1. AgAuAlGaSe<sub>4</sub> in I-4: r2SCAN (remark: doubtful: the cell and its end members may not have kept one structure) energy of mixing from AgAuGa2Se4 and AgAuAl2Se4 in the I-4 structure 1.370 meV/atom